Computed values

When O incorporated on the Sb sublattice in ordered Ga$_{0.5}$Al$_{0.5}$Sb (P-4m2, tetragonal) (an ordered alloy) is calculated with r2SCAN+rVV10 with HSE06 band edges (remark: spin-orbit coupling matters here, and is left out; this method missed its lab check), the (+/−) level relative to the valence band maximum is 0.56 eV and the (+/−) level's depth below the conduction band minimum is 0.53 eV.
We ran HSE06 hybrid DFT on Mg on Si's site next to Si on N's site in beta-Si3N4 (P63/m) (on the N site with 3 Si neighbours at a mean 1.74 Å, net spin 1 μB at charge -2 and 0 μB at charge -3) (remark: the pair isn't bound at some charges) and found that its (2−/3−) level relative to the valence band maximum is 4.27 eV and its (2−/3−) level's depth below the conduction band minimum is 1.49 eV.
We ran r2SCAN meta-GGA on a single interstitial Ir atom in a-GeO$_2$ (mean over cells' lowest sites) (remark: not checked against measurements; a learned potential made the glass) and found that its (3+/2+) level relative to the valence band maximum is 0.65 eV, its (2+/+) level relative to the valence band maximum is 1.17 eV, its (+/0) level relative to the valence band maximum is 2.16 eV and its (0/−) level relative to the valence band maximum is 2.83 eV.
When Gd incorporated on the B sublattice in Al$_7$BN$_8$ (Cm, monoclinic) (an ordered alloy) is calculated with DD-RSH-CAM (remark: the carriers may be the host's own; 4f levels left out), the (+/0) level relative to the valence band maximum is 0.37 eV and the (+/0) level's depth below the conduction band minimum is 5.52 eV.
When S on Se's site in free-standing monolayer GeSe (puckered) is calculated with rev-vdW-DF2 (remark: the same atoms are lower as another defect; an unsure charge correction; its spin or shape changed in this method; such values missed their lab check), the (0/2−) level relative to the valence band maximum is 1.85 eV, the (0/2−) level's depth below the conduction band minimum is -0.66 eV and the ε(0/-2) − E$_{vac}$ is -2.86 eV.
We ran DD-RSH-CAM on the Pd interstitial in ZnTe (remark: a lower state may be missing; spin-orbit coupling matters here, and is left out; less sure for a partly filled d or f shell; this method missed its lab check) and found that its (+/0) level relative to the valence band maximum is 0.44 eV and its (+/0) level's depth below the conduction band minimum is 2.37 eV.
When Mo incorporated on the Ga sublattice in ordered Ga$_{0.25}$Al$_{0.75}$P (P-43m, cubic) (an ordered alloy) is calculated with HSE06 hybrid DFT (remark: less sure for a partly filled d or f shell), the (+/0) level relative to the valence band maximum is 1.32 eV, the (+/0) level's depth below the conduction band minimum is 0.99 eV, the (0/−) level relative to the valence band maximum is 1.92 eV and the (0/−) level's depth below the conduction band minimum is 0.39 eV.
We ran HSE06 hybrid DFT on the complex formed by As at a substitutional site and Se at a substitutional site in Si (in its lowest form at each charge) and found that its (+/0) level relative to the valence band maximum is 0.99 eV, its pressure coefficient of the (+1/0) charge transition level with respect to the valence band edge is -7 meV/GPa and its pressure coefficient of the energy separation from the (+1/0) level up to the CBM is -11 meV/GPa.